DFT results

* orthorhombic Si2Te (#63), temperature: 300, grain: 1: r²SCAN+rVV10 (remark: without scattering by electrons) phonon thermal conductivity κph in the direction where it is highest, from the Boltzmann equation with r2SCAN at room temperature 25.36 W m⁻¹ K⁻¹, r2SCAN-BTE orientationally averaged lattice thermal conductivity at room temperature in the isotopically pure limit 16.05 W m⁻¹ K⁻¹, κph,a (300 K, r2SCAN BTE) 25.36 W m⁻¹ K⁻¹, lattice contribution to the thermal conductivity along b at room temperature (Boltzmann transport, r2SCAN meta-GGA) 1.30 W m⁻¹ K⁻¹, lattice thermal conductivity κL in the c direction at room temperature from the phonon BTE with the r2SCAN functional 17.78 W m⁻¹ K⁻¹
* monoclinic PtCu2Y2Ba3O10 (#12): r²SCAN+U highest magnetic moment on any atom 0.64 μ_B, μ_0M_s 0.00 T, E(lowest non-FM order) − E(FM) -3 meV per magnetic atom
* orthorhombic Ta2Sr2O7 (#63): HSE06 calculated smallest direct gap 4.46 eV, calculated Eg (with SOC) 4.43 eV; vs expt.: band gap 4.5 eV, band gap 4.6 eV (powder)
* BaSn3 (P63/mmc): r2SCAN formation energy from the elements -0.49 eV/atom; vs expt.: formation enthalpy -194.6 kJ/mol